Computed values

Q: What does vdW-DF2 give for Fe3CoPt2 (P2/m, #10)?
A: The net moment is 1.72 μB/atom.

Task: estimate the HSE06+D3(BJ) result for HfS2 (P63/mmc, #194).
Answer: calculated band gap 0.89 eV
When HfS2 (phase not stated) is measured, the band gap is 1.96 eV (single crystal, 298 K, indirect, E perpendicular to c, optical transmission).

Q: What does DFT (PBEsol) give for SrMg2AsP (Cmmm) (1 + 1 superlattice)?
A: The volume is 22.9 Å³/atom.

Task: estimate the DFT (PBEsol) result for CoNi3Ge2 (P4mm, #99).
Answer: volume 11.8 Å³/atom